Computed values

## the reaction CH4* → CH3* + H* on Mo(110)
RPBE//rev-vdW-DF2 results
transition-state energy relative to the adsorbed reactant: 1.06 eV
saddle-point energy with respect to the gaseous reactant: 1.14 eV

## splitting of an adsorbed H2 molecule into 2 H adatoms on Ru(10-11)
r2SCAN+rVV10//rev-vdW-DF2 results
remark: the same calculation in rev-vdW-DF2 missed its lab check; it probably has a faster way to split
transition-state energy relative to the adsorbed reactant: 0.02 eV
saddle-point energy with respect to the gaseous reactant: -0.67 eV

## CH3C(CH3)OH* → CH3C(CH3)O* + H* on Ir(111)
RPBE//rev-vdW-DF2 results
transition-state energy relative to the adsorbed reactant: 0.77 eV

## HCl_ads → Cl_ads + H_ads on NiAl(110), Al/Ni-terminated
rev-vdW-DF2 results
remark: this method missed its lab check
transition-state energy relative to the adsorbed reactant: 0.15 eV
saddle-point energy with respect to the gaseous reactant: -0.08 eV

## surface reaction SiHCl2(a) → SiCl2(a) + H(a) on the Si termination of hexagonal MoSi2(10-11)
optB88-vdW//rev-vdW-DF2 results
remark: the same calculation in rev-vdW-DF2 missed its lab check; the saddle is mainly another motion than the bond's breaking
transition-state energy relative to the adsorbed reactant: 0.01 eV

## the reaction star-C4* → CCC* + C* on Rh(111), star-C4: three bare carbon atoms around a fourth
rev-vdW-DF2 results
remark: this method missed its lab check
transition-state energy relative to the adsorbed reactant: 0.65 eV

## the reaction TiCl3* → TiCl2* + Cl* on Si-terminated C54-TiSi2(111)
rev-vdW-DF2 results
remark: this method missed its lab check; the saddle has no imaginary mode on a rigid slab; an earlier saddle may be higher; the saddle is mainly another motion than the bond's breaking
transition-state energy relative to the adsorbed reactant: 0.23 eV

## surface dissociation step CHOH* + * → COH* + H* on Co/Si-terminated CoSi2(110)
optB88-vdW//rev-vdW-DF2 results
remark: the same calculation in rev-vdW-DF2 missed its lab check
transition-state energy relative to the adsorbed reactant: 1.08 eV

## surface dissociation step CH3I* + * → CH3* + I* on Al/Rh-terminated RhAl(110)
RPBE//rev-vdW-DF2 results
transition-state energy relative to the adsorbed reactant: 0.80 eV
saddle-point energy with respect to the gaseous reactant: 0.52 eV

## reaction CHNH2* → CNH2* + H* on Si-terminated ZrSi2(021) (axes c < a < b)
RPBE//rev-vdW-DF2 results
transition-state energy relative to the adsorbed reactant: 1.07 eV

## CoH(PF3)* → CoH* + PF3* on Co(0001)
rev-vdW-DF2 results
remark: this method missed its lab check; a ligand is bound by another atom than usual
transition-state energy relative to the adsorbed reactant: 0.49 eV

## CH2CCH2* → CH2C* + CH2* on Si-terminated IrSi(011) (b < a < c)
r2SCAN+rVV10//rev-vdW-DF2 results
remark: the same calculation in rev-vdW-DF2 missed its lab check
transition-state energy relative to the adsorbed reactant: 1.23 eV
saddle-point energy with respect to the gaseous reactant: -1.11 eV